DFT results

Calculations on Y3Ir2AgIn3 (space group P-62m, No. 189) (pressure: 2 GPa) with optB88-vdW yield a mean atomic volume of 21.5 Å^3/atom.

Calculations on NbP2 (space group C2/m, No. 12) ((001)-plane biaxial strain: +2%) with r2SCAN+D3(BJ)-ATM yield a mean atomic volume of 16.3 Å^3/atom.

Calculations on Ti6CoBi (space group Pm-3, No. 200) (pressure: 6 GPa) with rMS-RPBEl yield a mean atomic volume of 16.0 Å^3/atom.

With r2SCAN0, we obtain for MgY2HfO6 (space group R-3, No. 148) a mean atomic volume of 12.2 Å^3/atom.

With SevenNet-0 (machine-learned potential), we obtain for CuMg5 (space group P4/mmm, No. 123) a mean atomic volume of 20.4 Å^3/atom.

With r2SCAN, we obtain for TeSe (space group P1, No. 1) (remark: doubtful: it relaxed to a cell whose proportions differ from the given one's by over 8%) a mean atomic volume of 32.1 Å^3/atom.

With r2SCAN, we obtain for Ti3WRu3Co (space group P4mm) a mean atomic volume of 14.2 Å^3/atom.

Calculations on AuCd4 (space group I4/m, No. 87) with r2SCAN+SOC yield a mean atomic volume of 20.0 Å^3/atom.

Calculations on Mg4Zn3CdSe8 (space group C2, No. 5) ([001] axis strained uniaxially by +3%) with MACE-MPA-0 (machine-learned potential) yield a mean atomic volume of 26.4 Å^3/atom.

With MACE-MPA-0 (machine-learned potential), we obtain for PtRuNi2Al4 (space group Amm2, No. 38) a mean atomic volume of 13.1 Å^3/atom.

With PET-OMat-S (machine-learned potential), we obtain for Ag3Cu3P2S8 (space group P1, No. 1) a mean atomic volume of 19.6 Å^3/atom.

With PBEsol, we obtain for Sr2Zn4GeSi3 (space group P-4m2) (+2% biaxial strain in the (001) plane) a mean atomic volume of 19.4 Å^3/atom.